Calculated properties

## copper dialuminide (#140), pair of substitutional ruthenium (replacing copper) and interstitial nitrogen atoms, θ phase structure, 96-site supercell, 3.84 Å apart, sharing 1 host neighbour, N beside 4 Al
r2SCAN results
shortest nitrogen-aluminum distance: 1.88 Å